Calculated properties

tetragonal ZnMg4Se5 (I4/m)
functional: r²SCAN
remark: without LO-TO splitting
highest optical phonon frequency at Γ: 235 cm-1

tetragonal InRuSc2 (P4/mmm)
functional: BLYP
DOS near E_F (about ±0.2 eV): 0.405 states/eV per atom
average v_F: 5.238 10⁵ m/s

trigonal KCs2At3 (P-3m1)
functional: r²SCAN+SOC
calculated smallest direct gap: 2.801 eV

rhombohedral SnCdSeTe (R3m)
functional: PBEsol
calculated density: 5.235 g/cc
average nearest-neighbor distance: 2.781 angstrom
lattice constant a: 4.290 angstrom
unit-cell edge length c: 26.14 angstrom
Sn-site bond length averaged over the 4 nearest neighbours: 3.059 angstrom

L10 CuAu, uniaxially strained by -2% along [100]
functional: HSE06
remark: doubtful
strain energy E_s: 3.699 meV/atom

triclinic InLiAg2Br2Cl4 (P1)
functional: r²SCAN+D4
remark: doubtful
directionally averaged hole effective mass (harmonic mean): 1.595 m₀

stannite CdCu2SiTe4, (110)-plane biaxial strain: +3%
functional: HISS+SOC
V/N: 29 Å³/atom

CaBi2O6 (P-31m)
functional: PBEsol
calculated smallest direct gap: 1.295 eV

tetragonal Ag2Zr2Ca (I4/mmm)
functional: r²SCAN
calculated density: 6.063 g/cc
average nearest-neighbor distance: 2.911 angstrom
lattice constant a: 4.143 angstrom
unit-cell edge length c: 13.99 angstrom
Ag-site bond length averaged over the 5 nearest neighbours: 2.924 angstrom

tetragonal AlCuRuPt (P42/mmc)
functional: PBEsol
calculated density: 12.22 g/cc
average nearest-neighbor distance: 2.575 angstrom
lattice constant a: 4.205 angstrom
unit-cell edge length c: 5.944 angstrom
Ru-site bond length averaged over the 12 nearest neighbours: 2.708 angstrom

cubic PtMo2Ti (F-43m)
functional: PBEsol
C44: 87.81 GPa
unscreened plasma energy averaged over polarisation directions: 4.687 eV
product of resistivity and electron mean free path, averaged over directions: 6.867 10⁻¹⁶ Ω m²
Poisson's ratio (Voigt–Reuss–Hill average): 0.389
longitudinal acoustic velocity (polycrystalline average): 5.191 km s⁻¹
polycrystalline transverse sound velocity: 2.216 km s⁻¹

trigonal Ac2PH2Br (P-3m1)
functional: PBEsol
static k value: 16

cubic Cu4AuHf (F-43m), at 8 GPa
functional: r²SCAN
remark: without LO-TO splitting
highest optical phonon frequency at Γ: 368 cm-1

MoSi3C4 (Cm)
functional: PBEsol
formation enthalpy: 0.1 eV atom⁻¹

orthorhombic Zn3HgSeTe3 (Pmm2), sheared by +3.38% between the [100] and [010] axes
functional: HSE06
remark: without LO-TO splitting
highest optical phonon frequency at Γ: 191 cm-1

rhombohedral Zn3Be2S3Se2 (R3m)
functional: PET-OMat-S (machine-learned potential)
bulk elastic modulus: 70 GPa

hexagonal Ag2Ti (P6/mmm)
functional: PBEsol
formation enthalpy: 0.0 eV atom⁻¹

tetragonal PtNb2Hf (P42/mmc), in the TiNb2Pt lattice
functional: PBEsol+DMFT
maximum dynamically screened moment of a d shell in the paramagnetic state: 0.104 μ_B
largest instantaneous d-shell moment m_inst: 1.730 μ_B
quasiparticle mass enhancement factor m*/m_b: 1.079

RbKLiBi (P21/m)
functional: PBEsol
calculated E_g: 0.4 eV

cubic Cr4MnCaSe8 (F-43m), uniaxially strained by +0.5% along [111]
functional: PET-OMat-S (machine-learned potential)
wavenumber of the lowest-lying optical phonon at the Brillouin zone centre (negative if imaginary): 74.18 cm-1

PbGeO4 (I-4m2)
functional: PET-OMat-S (machine-learned potential)
V/N: 14 Å³/atom

Ti4IrAu (P4/mmm)
functional: PBEsol
wavenumber of the lowest-lying optical phonon at the Brillouin zone centre (negative if imaginary): 69.51 cm-1

trigonal KGeO6I (P312)
functional: HSE06
bulk elastic modulus: 63 GPa

monoclinic MoC (P21/m)
functional: LDA (VWN)
DOS near E_F (about ±0.4 eV): 0.478 states/eV per atom